Calculated properties

[PBEsol + defect scattering theory] orthorhombic Sc1 Si1 [Cmcm], N substituting for Si in an off-center position (remark: not checked against measurements): residual resistivity in the dilute limit (averaged over directions) = 55.4 μΩ cm per at.%
[r2SCAN-D4/SMD//B3LYP-D4] aqueous cleavage of the Si-O bond of Si(OH)F2-OSiH3 (a cluster model of SiO2) by water (helped by NH4⁺), extra explicit waters: 3, etchant: 1 M, mechanism: associative (remark: this method missed its lab check): Gibbs energy of the reactant complex relative to the separated reactants (25 °C) = 12.0 kJ/mol, Gibbs energy of the first transition state relative to the separated reactants (Si-O forms, 25 °C) = 36.1 kJ/mol, Gibbs energy of the first intermediate relative to the separated reactants (adduct, 25 °C) = 23.0 kJ/mol, Gibbs energy of the second intermediate relative to the separated reactants (adduct, 25 °C) = 26.5 kJ/mol, Gibbs energy of the third intermediate relative to the separated reactants (adduct, 25 °C) = 41.4 kJ/mol, Gibbs energy of the product complex relative to the separated reactants (25 °C) = 19.1 kJ/mol
[ωB97M-V//ωB97X-D3(BJ)] gaseous La(NH2)2, name: diamidolanthanum: La 6s share of the extra electron's orbital in the relaxed anion = 72 %, La 5d share of the extra electron's orbital in the relaxed anion = 10 %, share of the extra electron's orbital in the relaxed anion that lies outside the free atoms' occupied shells = 16 %, root-mean-square radius of the extra electron's orbital in the relaxed anion = 3.2 Å
[PBE0-D3(BJ)//ωB97X-D3(BJ)] gas-phase dissociative electron attachment e⁻ + MoF5(NHMe) → MoF5 + NHMe⁻ (remark: not checked against measurements): thermochemical threshold energy at 0 K = 1.83 eV